Computed values

| Formula | Case | Method | Remark | Result |
|---|---|---|---|---|
| H2O2 adsorbed on α-cristobalite SiO2(101) with 4.9 F per nm² | coverage 0.61 per nm², intact | HSE06-D3//r2SCAN+rVV10 | not checked against measurements | adsorption energy E_ads (negative = exothermic) -0.31 eV |
| WCl5 on Si-terminated tetragonal WSi2(112) with 18.5 preadsorbed W atoms per nm² | 1.24 nm² cell | r2SCAN+rVV10//rev-vdW-DF2 | the same calculation in rev-vdW-DF2 missed its lab check on clean surfaces; an adsorbed state may be short-lived; it may split as it lands; the layer is metastable | E_ads (negative if bound) -8.86 eV; ΔE_ads relative to the clean surface (positive = weaker adsorption) -5.66 eV |
| CF2 adsorbed on chlorinated α-Al2O3(0001) bearing 5.1 terminal Cl and 5.1 bridging OH per nm² | coverage 0.73 per nm², intact | HSE06-D3//r2SCAN+rVV10 | not checked against measurements; at best metastable, as a reacted form is lower in r2SCAN+rVV10; a bond of the surface opens | adsorption energy E_ads (negative = exothermic) -0.67 eV |
| Mo(PF3)6 adsorbed on Si-terminated Mo5Si3(110) | - | rev-vdW-DF2 | this method missed its lab check | E_ads (negative if bound) -0.48 eV; formation energy taking Mo(s), HF(g), PH3(g) and H2(g) as the reference states -11.94 eV |
| ZnEt2 adsorbed on fluorinated rutile SnO2(110), with 4.7 terminal F and 4.7 bridging F per nm² | coverage 0.78 per nm², intact | rev-vdW-DF2//r2SCAN+rVV10 | not checked against measurements; its spin isn't that in which it was relaxed; the gap nearly closes, so it's sensitive to the cell and method; depends on the slab's thickness; at best metastable, as a reacted form is lower in r2SCAN+rVV10 | adsorption energy E_ads (negative = exothermic) -1.81 eV |
| Ru(CO)5/RuAl(100) (Al-terminated, Al precoverage 14.9 nm⁻²) | 1.61 nm² cell | optB88-vdW//rev-vdW-DF2 | the same calculation in rev-vdW-DF2 missed its lab check on clean surfaces; an adsorbed state may be short-lived; the layer is metastable | E_ads (negative if bound) -2.60 eV; ΔE_ads relative to the clean surface (positive = weaker adsorption) -0.44 eV |
| Si2H6 on the Co/Si-terminated (100) surface of CoSi at an initial PF3 coverage of 4.3 nm⁻² | 1.17 nm² cell | optB88-vdW//rev-vdW-DF2 | the same calculation in rev-vdW-DF2 missed its lab check on clean surfaces | E_ads (negative if bound) -1.18 eV |
| SiHCl3 adsorbed on a free-standing hexagonal BN monolayer | coverage 0.74 per nm², intact | rev-vdW-DF2//r2SCAN+rVV10 | not checked against measurements | adsorption energy E_ads (negative = exothermic) -0.34 eV |
| InMe3 adsorbed on Ge(110), with one H on each top Ge atom | coverage 0.74 per nm², intact | HSE06-D3//r2SCAN+rVV10 | not checked against measurements | adsorption energy E_ads (negative = exothermic) -0.60 eV |
| HI adsorbed on the I-precovered Al-terminated θ-CuAl2(001) surface (6.8 I atoms/nm²) | 1.46 nm² cell | r2SCAN+rVV10//rev-vdW-DF2 | the same calculation in rev-vdW-DF2 missed its lab check on clean surfaces | E_ads (negative if bound) -0.28 eV |
| MoCl5 adsorbed on the clean p(2×2) Si0.5Ge0.5(100) surface with buckled dimers | coverage 0.82 per nm², intact | r2SCAN+rVV10 | this method missed its lab check; the gap nearly closes, so it's sensitive to the cell and method; one random arrangement of the alloy; at best metastable, as a reacted form is lower in r2SCAN+rVV10 | adsorption energy E_ads (negative = exothermic) -3.00 eV |
| AlEt3 adsorbed on GaN(0001), with OH on three in four of the top Ga atoms and H2O on the rest | coverage 0.95 per nm², intact | RPBE-D3//r2SCAN+rVV10 | not checked against measurements; the slab has an unscreened polarization field; counts from the monomer, though the vapour can be largely dimers; the surface is metastable, as it has a lower form; at best metastable, as a reacted form is lower in r2SCAN+rVV10 | adsorption energy E_ads (negative = exothermic) -0.99 eV |
| atomic I adsorbed on Ru(0001) precovered with 1.3 hfac per nm² | 1.59 nm² cell, hfac: hexafluoroacetylacetonate | RPBE//rev-vdW-DF2 | the same calculation in rev-vdW-DF2 missed its lab check on clean surfaces | E_ads (negative if bound) -2.98 eV |
| H2O_ad on the iridium (111) facet already bearing Cp ligands at a surface density of 1.9 nm⁻² | 1.61 nm² cell | rev-vdW-DF2 | this method missed its lab check on clean surfaces; the layer rearranges into a lower form than its reference | E_ads (negative if bound) -0.40 eV |
| Si2H6 adsorbed on Si-terminated CoSi2(111) precovered with 3.4 (EtCp) per nm² | 1.49 nm² cell | r2SCAN+rVV10//rev-vdW-DF2 | the same calculation in rev-vdW-DF2 missed its lab check on clean surfaces; the layer has a lower arrangement that the search missed | E_ads (negative if bound) -0.36 eV |
| Ti(N(CH3)2)2Cl2 adsorbed on Al-terminated Al3Ti(110) precovered with 17.1 H per nm² | 1.4 nm² cell | RPBE//rev-vdW-DF2 | the same calculation in rev-vdW-DF2 missed its lab check on clean surfaces; the layer rearranges into a higher form than its reference, and a lower one may exist; the search may have missed a lower arrangement of the layer | E_ads (negative if bound) 0.51 eV; ΔE_ads relative to the clean surface (positive = weaker adsorption) 0.67 eV |
| surface-bound AlH(CH3)Cl on aluminum-terminated Ni2Al3(10-11) | - | optB88-vdW//rev-vdW-DF2 | the same calculation in rev-vdW-DF2 missed its lab check | E_ads (negative if bound) -2.35 eV; formation energy taking Al(s), CH4(g), HCl(g) and H2(g) as the reference states -2.59 eV |
| HfCp(NMe2)3 on the bare (110) face of Ta | coverage 0.81 per nm², intact | rev-vdW-DF2 | the same calculation in r2SCAN+rVV10 missed its lab check; partly dissociated, with a bond stretched by over 18% | adsorption energy E_ads (negative = exothermic) -3.29 eV |
| adsorbed SiCl3F on Si–Ti-terminated C54-TiSi2(131) (lattice constants ordered a < b < c) | - | r2SCAN+rVV10//rev-vdW-DF2 | the same calculation in rev-vdW-DF2 missed its lab check | E_ads (negative if bound) -0.80 eV; E_form using HF, SiH4, HCl and H2 gases as references -4.66 eV |
| atomic iodine on the silicon-terminated (112) face of tetragonal MoSi2 precovered with bromine at 6.5 atoms/nm² | 1.24 nm² cell | optB88-vdW//rev-vdW-DF2 | the same calculation in rev-vdW-DF2 missed its lab check on clean surfaces; the surface itself rearranges; the layer has a lower arrangement that the search missed | E_ads (negative if bound) -2.31 eV; ΔE_ads relative to the clean surface (positive = weaker adsorption) 0.42 eV |
| Ru(CO)4 on Ru/Si-terminated RuSi(110) (CsCl type) with 4.1 I/nm² precoverage | 0.97 nm² cell | rev-vdW-DF2 | this method missed its lab check on clean surfaces | E_ads (negative if bound) -2.33 eV |
| NH2 adsorbed on AlN(10-10), with one NH2 on each top Al and one H on each top N | coverage 1.08 per nm², intact | ωB97M-V//r2SCAN+rVV10 | not checked against measurements | adsorption energy E_ads (negative = exothermic) -0.28 eV |
| MoO2Cl2 adsorbed on the Mo(110) surface precovered with 14.3 × 10^14 Al atoms/cm² | 1.12 nm² cell | rev-vdW-DF2 | this method missed its lab check on clean surfaces; it may split as it lands | E_ads (negative if bound) -3.56 eV; ΔE_ads relative to the clean surface (positive = weaker adsorption) 1.43 eV |
| acetic acid adsorbed on fluorinated monoclinic ZrO2(001), with 7.5 bridging F per nm² | coverage 0.93 per nm², intact | rev-vdW-DF2//r2SCAN+rVV10 | not checked against measurements | adsorption energy E_ads (negative = exothermic) -1.39 eV |
| Si2Cl6 adsorbed on Si-terminated PtSi(011) (axes b < a < c) precovered with 17.7 Pt per nm² | 1.58 nm² cell | optB88-vdW//rev-vdW-DF2 | the same calculation in rev-vdW-DF2 missed its lab check on clean surfaces | E_ads (negative if bound) -0.94 eV |
| BCl3 adsorbed at the a-Si3N4 surface with 4.3 nm⁻² F and 4.3 nm⁻² NH | coverage 0.86 per nm², intact | r2SCAN+rVV10 | not checked against measurements; one small patch, and a learned potential made the glass; the surface is metastable, as it has a lower form | adsorption energy E_ads (negative = exothermic) -1.03 eV |
| iPr-dad adsorbed on Ni/Si-terminated NiSi(010) (axes b < a < c) | iPr-dad: 1,4-diisopropyl-1,4-diazabutadiene | optB88-vdW//rev-vdW-DF2 | the same calculation in rev-vdW-DF2 missed its lab check | E_ads (negative if bound) -3.33 eV; formation energy referenced to gas-phase CH4, NH3 and H2 4.86 eV |
| adsorbed MoO2Cl2 on bare amorphous HfO2 | coverage 0.84 per nm², intact | r2SCAN+rVV10 | not checked against measurements; one small patch, and a learned potential made the glass | adsorption energy E_ads (negative = exothermic) -3.08 eV |
| RuCp2/GaSb(110), bare surface | coverage 0.63 per nm², intact | ωB97M-V//r2SCAN+rVV10 | the same calculation in r2SCAN+rVV10 missed its lab check | adsorption energy E_ads (negative = exothermic) -0.78 eV |
| W(NtBu)2(NMe2)2 adsorbed on Si(100)-(2×1), with one NH2 and one H on each dimer, and every NH2 on the same side of the row | coverage 0.42 per nm², intact | RPBE-D3//r2SCAN+rVV10 | not checked against measurements | adsorption energy E_ads (negative = exothermic) -0.80 eV |
| Sn(NMe2)4 adsorbed on fluorinated rutile TiO2(110), with 5.2 terminal F and 5.2 bridging F per nm² | coverage 0.87 per nm², intact | HSE06-D3//r2SCAN+rVV10 | not checked against measurements; the program warned about an electronic state; the gap nearly closes, so it's sensitive to the cell and method; depends on the slab's thickness; the surface is metastable, as it has a lower form | adsorption energy E_ads (negative = exothermic) -0.82 eV |
| Al(CH3)2Cl adsorbed on Al/Sc-terminated Al3Sc(111) precovered with 4.3 N(CH3)2 per nm² | 1.16 nm² cell | r2SCAN+rVV10//rev-vdW-DF2 | the same calculation in rev-vdW-DF2 missed its lab check on clean surfaces; the surface itself rearranges; the layer rearranges into a higher form than its reference, and a lower one may exist; an adsorbed state may be short-lived | E_ads (negative if bound) -1.40 eV; ΔE_ads relative to the clean surface (positive = weaker adsorption) 0.10 eV |